Simulation summary

We ran PW6B95-D3(BJ)//ωB97X-D3(BJ) on the gas-phase reaction between RhCl(PF3)2 and SiF2 yielding the insertion product Rh(SiClF2)(PF3)2 (remark: the same calculation in ωB97M-V missed its lab check on transition metals' reaction enthalpies; the bond is only partly broken in the product) and found that its enthalpy change of the reaction at 298 K is -216.8 kJ/mol.
We ran PBE0-D3(BJ)//ωB97X-D3(BJ) on the dissociation of BOF into BF and O in the gas phase (remark: not checked against measurements) and found that its bond strength (BDE, 0 K) is 7.45 eV.
We ran optB88-vdW//r2SCAN+rVV10 on the reaction Si-H* + Si2H6 → Si-SiH3* + SiH4 on Si(110), with one H on each top Si atom (1.25 nm² cell) (remark: not checked against measurements) and found that its energy of the adsorbed products relative to the separated reactants is -0.48 eV, its reaction energy including product desorption, relative to the separated reactants is -0.25 eV and its desorption energy of the gaseous by-product is 0.23 eV.
When the RhAl(110) slab with one Mg atom substituted at the Al site 4.3 Å below its Al/Rh-terminated surface is calculated with rev-vdW-DF2 (remark: this method missed its lab check on pure metals), the Mg_Al defect formation energy with chemical potentials from solid Mg and solid Al is 0.77 eV.
When the gas-phase reaction SeH(CF3) → Se + CHF3 is calculated with ωB97M(2)//PBE0-D3(BJ) (remark: not checked against measurements), the reaction enthalpy ΔHr at T = 298 K is 140.7 kJ/mol.
When the gas-phase reaction Mo(OtBu)6 → Mo(OH)(OtBu)5 + Me2C=CH2 is calculated with ωB97M-V//PBE0-D3(BJ) (remark: not checked against measurements), the enthalpy of activation at 298 K (one step) is 183.9 kJ/mol, the ΔG‡ (298 K, 1 bar), one step is 182 kJ/mol, the ΔG‡ (500 K, 1 bar), one step is 182 kJ/mol and the ΔG‡ (700 K, 1 bar), one step is 183 kJ/mol.
When Co–I bond scission of CoI* to Co* + I* over the Si termination of CoSi2(111) is calculated with rev-vdW-DF2 (remark: this method puts whole depositions too far uphill), the surface reaction energy ΔE, each adsorbate in its own cell is -0.05 eV.
We ran harmonic transition-state theory on r2SCAN+rVV10//rev-vdW-DF2 on the dissociation of adsorbed CH3CH(CH3)OH into adsorbed CH3C(CH3)OH and H on F-precovered Ir(111) (11.6 F atoms per nm²) (1.03 nm² cell) (remark: the same calculation in rev-vdW-DF2 missed its lab check on clean surfaces' barriers; the barrier may be too low, as DFT didn't follow the whole path; any barrier to entering the layer is left out; may be too fast, as any rise to the separated fragments isn't counted) and found that its log10 γ (reaction probability per gas-phase collision with the surface, no blocking by the layer, 300 °C) is 0.0.
We ran transition-state theory on rev-vdW-DF2//r2SCAN+rVV10 on the reaction MoCp2H2 → MoH(C5H5)2* + H* (MoCp2H2 = bis(cyclopentadienyl)dihydridomolybdenum) on Ru(0001) (clean surface) (1.01 nm² cell, gas at 10 Pa) (remark: this method missed its lab check on sticking probabilities; a higher saddle may lie on the way; a lower path may exist; a structure isn't fully relaxed; assumes that the H is carried off; crowded by its periodic images; the adsorbed molecule has a nearly broken bond; with estimated vibrations) and found that its log10 of the net rate per site in s⁻¹ at 150 °C, ignoring competing reactions is -5.6, its log10 of the net rate per site in s⁻¹ at 250 °C, ignoring competing reactions is -2.0, its log10 of the net rate per site in s⁻¹ at 350 °C, ignoring competing reactions is 0.4 and its log10 of the net rate per site in s⁻¹ at 450 °C, ignoring competing reactions is 2.2.
When a free-standing (101) slab, 0.75 nm thick, of Mo2N (space group No. 141) (12 atomic layers, both faces Mo-terminated and cut 0.94 Å above the next Mo/N layer) is calculated with PBEsol on rescaled r2SCAN geometries (remark: this method missed its lab check on elements' work functions), the WF is 4.13 eV.
When a stack of HfO2/nitrided SiO2 on Si(001) (interface 1, the upper (001) face of Si against SiO2) is calculated with DFT-HSE06 (remark: one small model of the interface; this method missed its lab check), the VBO (VBM of Si minus VBM of amorphous SiO2) is 3.77 eV and the E_CBM(a-SiO2) − E_CBM(Si) is 2.58 eV.
When the reaction CCCC* → 2 C2* on Si-terminated MnP-type RhSi(011) (axes b < a < c) is calculated with rev-vdW-DF2 (remark: not checked against measurements), the surface reaction energy ΔE, each adsorbate in its own cell is 0.84 eV.
When the aqueous complexation reaction [Cu(H2O)6]2+ + C2H6O2 = [Cu(C2H6O2)(H2O)5]2+ + H2O (ligand, in any protonation state: ethylene glycol) is calculated with PBE0-D3(BJ)/SMD//B3LYP-D4 with no outer waters (remark: the same calculation in ωB97M-V/SMD missed its lab check; the method's mean absolute error on like measurements is 8.8 log units), the log₁₀ K_bind (25 °C) is 0.5.
We ran r2SCAN+rVV10 on an m-ZrO2 (111) slab in vacuum (P21/c, 5 cation layers) (with 2 H2O taken up on each face per 49 Å² cell) (remark: the same calculation in HSE06 missed its lab check; sensitive to the arrangement of H; the k-mesh can miss a band edge) and found that its IP (bulk VBM, average of both sides) is 6.86 eV.
We ran DFT-PBEsol on Cl replacing O in the Pt(111)/m-HfO2(010)/Pt(111) MIM stack (2.1 Å from the electrode's outer plane at interface 1, at a site bonded to 2 Hf + 1 Pt, 9.4×10¹³ per cm²) (remark: one site in one model; not checked against measurements) and found that its defect formation energy for electrons exchanged with the electrode Fermi level, with respect to Cl2 and O2 molecules is 1.30 eV.
We ran HSE06 on r2SCAN geometries on an O atom (bonded to 1 Ga and 2 Zn; 3.88 Å from the defect) at an O vacancy holding two H (charge +2; as one H on metal and a hydroxyl; the missing O was bonded to 2 Ga and 1 Zn; nearest metals Ga at 1.7 Å, Ga at 2.1 Å, Zn at 2.2 Å, Zn at 3.3 Å and Zn at 3.5 Å) in amorphous Ga-Zn oxide (Ga:Zn = 1:1) (remark: such values missed their lab check; a learned potential made the glass; the sign means little, as η is near 1) and found that its electric quadrupole coupling constant C_Q of the O-17 nucleus is 4.11 MHz.